| Formula | Case | Method | Remark | out-of-plane electric field in the film (negative when opposite to the polarization) [MV/cm] |
|---|---|---|---|---|
| polar Pca2_1 Hf0.5Zr0.5O2(001) slab between the (110) faces of two molybdenum electrodes shorted together | 8 cation planes thick, ordered alloy, bcc Mo strained to fit the film, abrupt single-domain model, polarization counted from cubic fluorite, with 1/2 O removed and 1/2 N added for each outermost cation at its top interface, polarized away from the top interface | r2SCAN+rVV10 | not checked against measurements | -0.4 |
| wurtzite Al0.67Sc0.33N(0001) capacitor with short-circuited Pt(111) electrodes | 8 cation planes thick, ordered alloy with zigzag chains of the rarer cation, fcc Pt strained to fit the film, abrupt single-domain model, with 1/3 N removed and 1/3 O added for each outermost cation at its top interface, polarized toward the top interface | TASK on r2SCAN+rVV10 geometries | not checked against measurements | -2.3 |
| polar Pca2_1 Hf0.5Zr0.5O2(111) slab between the (0001) faces of two ruthenium electrodes shorted together | 6 cation planes thick, ordered alloy, hcp Ru strained to fit the film, abrupt single-domain model, polarization counted from cubic fluorite, with Al in place of all the outermost cations and 1/2 O removed for each outermost cation at its top interface, polarized toward the top interface | PBEsol on r2SCAN+rVV10 geometries | not checked against measurements | 0.2 |